Computed values

Crystal; Space group; System; Theory; Result
(010) intermetallic CoPt3Ni2 surface; Cmmm; 5.7 Å thick film; WC; "density of states within about 0.2 eV of the Fermi level 1.503 states/eV per atom; spin polarisation near the Fermi level -48.08 %; largest spin moment on one atom 2.068 μB"
(110) intermetallic Hf3Mn2Pd surface; P4/mmm; 6.7 Å thick film; DFT-HSE06; "density of states within about 0.2 eV of the Fermi level 0.578 states/eV per atom; spin polarisation near the Fermi level -25.31 %; largest spin moment on one atom 3.738 μB"
intermetallic ScPtSn; F-43m; -; BEEF-vdW; "density of states within about 0.2 eV of the Fermi level 0.948 states/eV per atom; mean Fermi velocity 3.325 10⁵ m/s"
(010) intermetallic Ag6ZnGa5 surface; C2/m; 13.1 Å thick film; DFT-HSE06; density of states within about 0.2 eV of the Fermi level 0.279 states/eV per atom